First-principles data

Q: What does DFT-HSE06 give for hydrogen on oxygen's site in a stack of monoclinic HfO2(010) sandwiched between TiN(001) electrodes with 3.7 more oxygen atoms per nm² (distance to the outermost electrode plane 10.0 Å, interface 1, in HfO2 (monoclinic), coordination 3 Hf, sheet density 9.4×10¹³ cm⁻²) (remark: one site in one model; includes a wider rearrangement of the stack; not checked against measurements)?
A: The E_f at the electrode's E_F (H2 and O2 molecule references) is 4.75 eV.

Q: What does DFT-r2SCAN give for La on Zr's site in a stack of monoclinic ZrO2(010) between TiN(001) electrodes with 5.5 more O per nm² (distance to the outermost electrode plane 5.9 Å, interface 1, in ZrO2 (monoclinic), coordination 7 O, sheet density 9.2×10¹³ cm⁻²) (remark: one site in one model; not checked against measurements)?
A: The defect formation energy at the Fermi energy of the electrode relative to double-hcp lanthanum and hcp zirconium is 1.30 eV.

Task: estimate the DFT-PBEsol result for O_i in a supercell of amorphous HfO2 between Ti3AlC(001) electrode slabs (d = 1.2 Å from the electrode's outermost plane, interface 1, 7.2×10¹³ cm^-2) (remark: one site in one model; not checked against measurements).
Answer: defect formation energy, E_F set by the metal electrode, μ from the total energy of the O2 molecule -4.75 eV

Task: estimate the LAK result for an O vacancy in a stack of amorphous HfO2 sandwiched between TaN(001) electrodes (in amorphous HfO2, 9.1 Å from the outermost electrode layer at interface 1, site with 4 Hf nearest neighbours, areal density 8.0×10¹³ cm⁻²) (remark: one site in one model; not checked against measurements).
Answer: defect formation energy, E_F set by the metal electrode, μ from the total energy of the O2 molecule 6.12 eV, energy change on transferring O from this site to an interstitial site within the gate metal (negative if favorable) 5.01 eV, energy cost of moving oxygen from this site into an existing nitrogen vacancy in the electrode (negative when favourable) 4.72 eV and E(O moved to nearer interface) − E(O at this site) 0.85 eV

Task: estimate the DFT-PBEsol result for N interstitial in a stack of monoclinic HfO2(001) between two TaC(001) electrodes (d = 2.0 Å from the electrode's outermost plane, interface 1, 7.5×10¹³ cm^-2) (remark: one site in one model; the defect moves or rebonds away from this site; not checked against measurements).
Answer: defect formation energy, E_F set by the metal electrode, μ from the total energy of the N2 molecule -1.71 eV

Q: What does LAK give for a W vacancy in a stack of amorphous HfO2 between W(110) electrodes with 6.2 more O per nm² (electrode plane in contact with the oxide, interface 1, first shell of 2 O + 6 W, defect coverage 8.8×10¹³ cm⁻²) (remark: one site in one model; includes a wider rearrangement of the stack; not checked against measurements)?
A: The formation energy at the electrode's Fermi level (against bcc W) is 0.41 eV.

Task: estimate the DFT-r2SCAN result for an O vacancy in a stack of orthorhombic Hf0.5Zr0.5O2 between TiN(111) electrodes with 5.6 more O per nm² (7.1 Å from the electrode's outer plane at interface 1, in the orthorhombic Hf0.5Zr0.5O2, at a site bonded to 2 Hf + 1 Zr, 6.3×10¹³ per cm²) (remark: one site in one model; not checked against measurements).
Answer: defect formation energy, E_F set by the metal electrode, μ from the total energy of the O2 molecule 6.33 eV, energy change on transferring O from this site to an interstitial site within the gate metal (negative if favorable) 7.46 eV, energy cost of moving oxygen from this site into an existing nitrogen vacancy in the electrode (negative when favourable) 1.40 eV and E(O moved to nearer interface) − E(O at this site) 1.71 eV

Task: estimate the DFT-HSE06 result for aluminum substituted for hafnium in a stack of orthorhombic Hf0.5Zr0.5O2 sandwiched between tungsten (001) electrodes (7.5×10¹³ defects/cm² in orthorhombic Hf0.5Zr0.5O2, on a site with 6 O neighbors, 3.1 Å from the electrode's surface plane at interface 1) (remark: one site in one model; a hybrid's energy for a metal is a doubtful reference; not checked against measurements).
Answer: formation energy at the Fermi level of the electrode, with fcc Al and hcp Hf as reservoirs 2.07 eV

Task: estimate the LAK result for C on O's site in a stack of amorphous Al2O3 between TiN(001) electrodes (2.1 Å from the terminating plane of the electrode at interface 1, local bonding 3 Al + 1 Ti, density per area 8.6×10¹³ cm⁻²) (remark: one site in one model; includes a wider rearrangement of the stack; not checked against measurements).
Answer: E_form at the electrode E_F vs. graphite and molecular O2 6.26 eV